Computed values

Formula	Symmetry	System	Functional	Remark	Result
AlB2-type magnesium diboride	P6/mmm	copper-for-magnesium substitution, doped with 4.17% copper	r2SCAN	-	lattice constant a 3.066 Å; lattice constant c 3.497 Å; mean distance from the doped site to its 12 nearest neighbours 2.478 Å; change in volume per atom -0.516 %
Ba2LaCu3O7 (La-123)	P4mm	carbon-for-oxygen substitution (site 3 of 4), on 1 of 28 sublattice sites	optB88-vdW	doubtful: it includes the strain energy of another functional's geometry	substitution energy 6.98 eV